Simulation summary

AuZnGa, (10-10) slab, about 12 Å thick (on the ordered crystal's own axes), with Hg for the outermost Au / WC / calculated band gap 0.00 eV
GeAsSe, atomically thin sheet / HSE06 hybrid DFT / electron affinity 3.43 eV
trigonal VMoO2 in P-3m1, (10-10) face, 9.5 Å film / DFT (PBE) (remark: doubtful: the cells may differ in a second way, such as a distortion that only some of them made, so their differences needn't come from the stated change) / surface energy -1.01 J/m2
tungsten telluride, atomically thin sheet / DFT (PBEsol) / ionization energy 4.76 eV
rhombohedral NiFe in R-3m, (11-20) face, 6.3 Å film / DFT (PBE) / density of states within about 0.2 eV of the Fermi level 1.077 states/eV per atom / spin polarisation near the Fermi level -66.79 % / largest spin moment on one atom 2.956 μB
tetragonal ordered Hf0.5Ti0.5N in P4/mmm / revTPSS / density of states within about 0.4 eV of the Fermi level 0.384 states/eV per atom
orthorhombic Hf4CN in Cmmm, (010) face, 15.2 Å film / r2SCAN+rVV10 / density of states within about 0.2 eV of the Fermi level 0.561 states/eV per atom
rhombohedral InScZnO4 in R3m, (11-20) face, 6.8 Å film / r2SCAN meta-GGA / electron affinity 3.32 eV
hexagonal BiPd in P63/mmc, (11-20) face, 8.5 Å film / rVV10 (remark: doubtful) / density of states within about 0.2 eV of the Fermi level 0.577 states/eV per atom
rhombohedral Co2TiSnO6 in R3 / PET-OMat-S (machine-learned potential) / transverse speed of sound in a polycrystal 3.235 km/s / elastic Debye temperature 482.9 K
tetragonal ordered Cd0.75Zn0.25S in P-42m, neutral S monovacancy, under -0.5% of biaxial strain in the (001) plane, 32-atom cell, from the pure elements / r2SCAN meta-GGA / formation energy 2.78 eV
tetragonal ordered MgS0.5Se0.5 in P-4m2 / DFT (PBEsol) / calculated widest gap near the Fermi level 2.707 eV / calculated gap between filled and empty levels 2.707 eV
monoclinic NbWSi4 in C2/m, Hf dopant on a Nb site, under -3% of biaxial strain in the (001) plane ({101} on the underlying tetragonal axes), 16.7% Hf / DFT (PBEsol) / lattice constant a 8.355 Å / lattice constant b 3.131 Å / lattice constant c 6.629 Å / mean distance from the doped site to its 10 nearest neighbours 2.665 Å / change in volume per atom 0.625 %
hexagonal LaCrGe3 in P63/mmc, W dopant on a Cr site, 25% W / DFT (PBEsol) / lattice constant a 6.152 Å / lattice constant c 5.703 Å / mean distance from the doped site to its 6 nearest neighbours 2.557 Å / change in volume per atom 1.795 %
BaCuCoAs2 in I-4m2, (100) surface, 8.3 Å film / DFT (PBE) / surface energy 0.60 J/m2
tetragonal V2MnCo in P4/mmm / MACE-MPA-0 (machine-learned potential) / shear modulus (Hill average) 63.71 GPa / Young's modulus (Hill average) 172.6 GPa / elastic constant C11 285.5 GPa / elastic constant C12 169.3 GPa / elastic constant C13 160.3 GPa / elastic constant C33 240.4 GPa
rhombohedral PbSi4C5 in R3m, B dopant on a C site (site 3 of 5), 1 in 15 / revTPSS / calculated gap between filled and empty levels 0.000 eV
tetragonal AgTe2Se in I4/mmm / PET-OMAD-S (machine-learned potential) (remark: doubtful: the cell and its end members may not have kept one structure) / energy of mixing from AgTe3 and AgSe3 in the Im-3m structure -16.55 meV/atom
monoclinic TaNbWS6 in Cm / PBE+D3(BJ) / formation energy -1.11 eV/atom
cubic ordered LiZn0.25Cd0.75P in P-43m / DFT (PBE) / density 4.184 g/cm³ / mean distance to the nearest neighbour 2.580 Å / lattice constant a 6.037 Å / mean distance from Zn to its 4 nearest neighbours 2.510 Å / mean distance from Cd to its 4 nearest neighbours 2.650 Å
NaAgSc2Se4 in P4/mmm / DFT-LDA / density of states within about 0.4 eV of the Fermi level 0.234 states/eV per atom
trigonal ordered Cd0.5Zn0.5Te in P3m1, (11-20) face, 9.0 Å film / DFT (PBE) / electron affinity 3.67 eV
monoclinic ordered Ga0.4Al0.6As in Cm, (11-20) face, 8.0 Å film / HSE06 hybrid DFT / calculated band gap 1.77 eV
monoclinic MnRhP4 in P2/m, (110) face, 9.7 Å film / PBE+rVV10L (remark: doubtful: it includes the strain energy of another functional's geometry) / surface energy 1.62 J/m2